anti-NiAs-type RhB(10-10) slab, film thickness 5.8 Å by r2SCAN meta-GGA => WF 4.4 eV
PdNiGe2 (space group Pmn21), (100) surface, 8.8 Å film by DFT (PBEsol) => WF 4.7 eV